Computed values

With rev-vdW-DF2, we obtain for chd adsorbed on Rh(111) precovered with 1.9 acac per nm² (1.57 nm² cell, acac: acetylacetonate, chd: 1,3-cyclohexadiene) a d_min(C–Rh), adsorbate C to surface Rh of 2.12 Å, a d_min(H–Rh), adsorbate H to surface Rh of 1.97 Å and a length of the longest C-C bond within the adsorbed species of 1.53 Å. Calculations on a Si dangling bond (backed by three N) near the interface of Si3N4 on the polar faces of Al0.25Ga0.75N (5.1 Å into the amorphous Si3N4 from interface 2, the N face, (000-1), of Al0.25Ga0.75N against Si3N4) with TASK (remark: one site in one model; the same calculation in HSE06 missed its lab check) yield an E_t − E_v (+1/0), Al0.25Ga0.75N of 1.45 eV. With r²SCAN, we obtain for a Ga atom (bonded to 4 O; 3.16 Å from the defect) at an O vacancy (charge +2; the missing O was bonded to 1 In and 2 Ga; nearest metals Ga at 1.9 Å, Ga at 2.2 Å, In at 2.7 Å, Ga at 3.2 Å and Zn at 3.5 Å) in low-density amorphous structure of InGaZnO4 at 5.24 grams per cubic centimetre (remark: such values missed their lab check; a learned potential made the glass) a nuclear quadrupole coupling constant C_Q of ⁷¹Ga of 12.4 MHz and a η_Q of 0.87. With a collision-limit estimate on PBE0-D3(BJ), we obtain for the gas-phase reaction [Ge(OH)2]2 → 2 Ge(OH)2 (remark: not checked against measurements) an upper-bound log10 k(p→∞) at 200 °C, with k in s⁻¹ of 8.5, an upper-bound log10 k(p→∞) at 300 °C, with k in s⁻¹ of 10.2 and an upper-bound log10 k(p→∞) at 400 °C, with k in s⁻¹ of 11.4. Calculations on interstitial F in amorphous In-Ga oxide (In:Ga = 1:2) (at a site where it rests at charge -1 as a fluoride ion, with F bonded to In at 2.11 Å, In at 2.13 Å, Fermi level at the conduction band minimum, against ½F2) with r²SCAN (remark: a learned potential made the glass; not checked against measurements; one site in one model; includes a lasting rearrangement of the glass) yield an energy of formation for charge state -1 of -3.25 eV. With HSE06 on r2SCAN geometries, we obtain for an O atom (bonded to 1 Ga and 2 Zn; 3.45 Å from the defect) at an O vacancy holding one H (charge +1; as H on metal; the missing O was bonded to 1 In, 1 Ga and 2 Zn; nearest metals Zn at 2.0 Å, Zn at 2.0 Å, In at 2.2 Å, Ga at 2.5 Å and Zn at 3.4 Å) in amorphous 1:1:2 indium-gallium-zinc oxide (remark: such values missed their lab check; a learned potential made the glass) an oxygen-17 quadrupolar coupling C_Q of 4.61 MHz. With RPBE//rev-vdW-DF2, we obtain for the reaction Sc(CH3)Cl2* → ScCl2* + CH3* on Al/Sc-terminated Al3Sc(111) (remark: this method puts whole depositions too far uphill) a reaction energy relative to isolated adsorbed species, without coadsorbate interactions of 0.07 eV. Calculations on C_O in MgO (charge 0, spin 1, about D3d symmetry, nucleus: O with 6 Mg at 2.10 Å, 5.95 Å from the atom with the most spin, mean of 6 alike) with r2SCAN on HSE06 geometries yield a nuclear quadrupole coupling constant of ¹⁷O of -0.02 MHz and a local spin population from Voronoi analysis of 0.002 electrons. Calculations on an In atom (with a share of the trapped electrons; neighbours O at 2.06, 2.07, 2.17, 2.26 and 2.27 Å; nearest metal In at 3.02 Å; 4.7 Å from the defect) at an O vacancy holding one H (charge -1; as H on metal; the missing O was bonded to 2 In, 1 Ga and 1 Zn; nearest metals Zn at 1.9 Å, Ga at 2.0 Å, In at 2.1 Å, In at 2.4 Å and Ga at 3.4 Å) in amorphous 3:1:2 indium-gallium-zinc oxide with r2SCAN ΔSCF (remark: not checked against measurements; a learned potential made the glass; it may ionize in a larger cell; metals trap two of the electrons, and in HSE06 such forms are almost never as stable as charge +1; without the cell's charged background, about 0.2 eV higher per unit of positive charge) yield a core-electron binding energy shift ΔCEBE of In 3d from the In mean in the defect-free film of -0.28 eV. With transition-state theory on RPBE//r2SCAN+rVV10, we obtain for the reaction AsH3(g) → AsH2* + H* (dissociative adsorption; AsH2 goes to the Ga atom and H to the N atom) at two bonded surface atoms (bare Ga and bare N) on bare GaN(10-10) (lateral cell area of 1.32 nm²) (remark: r2SCAN+rVV10 missed its lab check on barriers; a higher saddle may lie on the way) a log rate (base 10, s⁻¹ per free site) with the gas at 1 Torr as the initial state, at 700 °C of 0.5, a log rate (base 10, s⁻¹ per free site) with the gas at 1 Torr as the initial state, at 900 °C of 1.0 and a log rate (base 10, s⁻¹ per free site) with the gas at 1 Torr as the initial state, at 1100 °C of 1.4. With r2SCAN-D4//ωB97X-D3(BJ), we obtain for the gas-phase dissociative electron attachment e⁻ + IMe → C5H7N2 (SMILES [CH2]n1[c-][n+](C)cc1) + H⁻ (parent molecule: 1,3-dimethylimidazol-2-ylidene) (remark: not checked against measurements) a thermochemical reaction threshold ΔE(0 K) of 3.14 eV. Calculations on a full inhibitor layer of octylphosphonic acid (bound by OctPO3H2 + NH2* → PC8H18O3* + NH3) on a-Si3N4 slab terminated by NH2 (4.3 nm⁻²) and NH (4.3 nm⁻²) (A = 1.16 nm², θ = 4.3 molecules nm⁻²) with rev-vdW-DF2//r2SCAN+rVV10 (remark: r2SCAN+rVV10 missed its lab check on layers' densities and losses; one patch of a glass that a learned potential made; the slab has a lower form) yield a reaction energy per molecule, averaged over the layer of -1.60 eV and a reaction energy of re-inserting the least stable molecule into the layer of -1.47 eV. With r2SCAN-D4//PBE0-D3(BJ), we obtain for the gas-phase reaction Se(OMe)2 → Se(OMe) + OMe (remark: not checked against measurements) a bond strength as the dissociation enthalpy at T = 298 K of 221.5 kJ/mol. With r2SCAN+rVV10, we obtain for tetragonal Hf0.75Zr0.25O2 in P42/nmc with non-compensating O vacancies at 4.69% of the O sites (cell and ions relaxed to zero stress, single Hf24Zr8O61 SQS cell) (remark: not checked against measurements) a minimum pseudocubic lattice parameter of 5.045 Å, a second-longest pseudocubic lattice parameter of 5.051 Å and a longest edge of the pseudocubic cell of 5.164 Å. With r2SCAN+rVV10, we obtain for rutile TiO2 ((100) film strained 25% of the way to the lattice of IrO2, space group P42/mnm, the ideal rutile cell's axes) (remark: not checked against measurements; functionals disagree on whether it's polar; its symmetry isn't settled; undoped rutile TiO2 comes out much too soft) an ionic polarization P_ion (nominal charges) of 0.0 μC cm⁻². With LDA, we obtain for wurtzite AlN with La on 8.33% of the cation sites, with the dopants filling whole columns along c (stress-free, Al44La4N48 cell) (remark: the same calculation in r2SCAN+rVV10 missed its lab check) a kt² of 3.7 %.